{"compound": "Cu6TaNbTe8", "space_group": "F-43m, No. 216", "system": "temperature: 300", "method": "Boltzmann equation in PET-MAD, on a structure that the potential relaxed and DFT didn't", "fractional contribution of the wave-like channel to κph at T = 300 K from the BTE using a machine-learning potential (MLP) [%]": 1.57, "fractional four-phonon scattering rate Γ4/Γ_tot of heat-carrying phonons at 300 K from the Boltzmann transport equation (BTE) using an ML interatomic potential [%]": 12.9, "MLIP-BTE mean free path Λ50 at 50% thermal conductivity accumulation at 300 K [nm]": 118.3, "κ_lat (a axis, 300 K, MLIP-BTE) [W/m-K]": 5.40, "phononic thermal conductivity κph parallel to the crystallographic b axis at 300 K from the BTE with a machine learning potential (MLP) [W/m-K]": 5.40, "lattice thermal conductivity along the c axis at 300 K (BTE, MLIP) [W/m-K]": 5.40}